Computed values

r2SCAN meta-GGA gives tetragonal Ca2Sc2Pb2O (I4/mmm, tetragonal) a crystallographic density D_x of 6.07 g/cm^3, an E_compound − E_competing phases of -44 meV atom⁻¹, a cohesive energy of 4.43 eV atom⁻¹ and a N(E_F) of 0.11 per eV per atom.
DFT (PBEsol) gives cubic dinickel orthosilicate (Fd-3m, cubic) (temperature: 300) a four-phonon scattering fraction for heat-carrying phonons at room temperature (BTE, PBEsol) of 3.4 % and a thermal-conductivity-weighted median phonon mean free path Λ_50 at room temperature (Boltzmann transport, PBEsol) of 87.4 nm.
r2SCAN meta-GGA predicts that orthorhombic Ti3TlN (Cmcm, orthorhombic) has a total magnetic moment per atom of 0.00 μ_B/atom.
r2SCAN+rVV10 gives orthorhombic MnIn2F6 (Imma, orthorhombic) a theoretical E_P at the smallest direct gap of 0.04 eV.
revTPSS gives ZrNbNi6 (P-6m2) a theoretical band gap E_g of 0.00 eV.
r2SCAN meta-GGA predicts that chalcopyrite MgSnAs2 (I-42d) has a lattice thermal conductivity along the a axis at room temperature from the Boltzmann transport equation with r2SCAN of 13.71 W m-1 K-1, a lattice thermal conductivity along the b axis at room temperature (BTE, r2SCAN) of 13.71 W m-1 K-1, a r2SCAN BTE lattice thermal conductivity along c at room temperature of 14.47 W m-1 K-1, a phonon mean free path at 50% cumulative lattice thermal conductivity at room temperature (BTE, r2SCAN) of 293.0 nm, a κ_L (avg., isotopically pure, 300 K, r2SCAN-BTE) of 14.25 W m-1 K-1 and a τ_4ph⁻¹/τ_tot⁻¹ for heat-carrying modes (r2SCAN-BTE, T = 300 K) of 10.0 %.
HSE06 hybrid DFT gives SrTi2O5 (Pmmn) a total magnetic moment per atom of 0.00 μ_B/atom.
Boltzmann equation in the hybrid HSE06 predicts that tondiite (Cu3Mg(OH)6Cl2) (temperature: 300) has a HSE06-BTE average phonon linewidth normalized by frequency at room temperature of 3.28 % and a HSE06 BTE fraction of phonon thermal conductivity arising from intermode tunneling at room temperature of 6.08 %.